Compound  Symmetry  System  Theory  Remark  Result
CaBSbO5  P3121  -  PBEsol  -  energy of formation -2.14 eV per atom
Ga₅NPAs₃  #8  -  PET-OMat-S+D3(BJ) (machine-learned potential)  -  energy of formation -0.27 eV per atom
GaAlPSb  #156  shear strain of +1.12% between the [0001] and [112̄0] directions  PET-MAD-S 1.6 (machine-learned potential)  without LO-TO splitting  top optical phonon 414 cm⁻¹
C6Cl2N2S4  P21/c  at 2 GPa  r²SCAN+D3(BJ)  -  computed band gap 0.69 eV
FePt₄Zn  #123  under biaxial strain of -3% in the (001) plane  PBEsol+DMFT  -  largest lasting moment of a d shell in the paramagnet 2.569 μB; largest instantaneous moment of a d shell 2.812 μB
Cu₂ZnI₄  #42  -  r2SCAN  -  hole mass (harmonic mean over directions) 0.693 m_e
K₂PdCu₂Cl₈  #12  -  r2SCAN  doubtful  mean electron mass 1.86 electron masses
TiCr₂TaC₂  #194  -  r2SCAN  doubtful: it includes the strain energy of another functional's geometry  energy of formation -0.22 eV per atom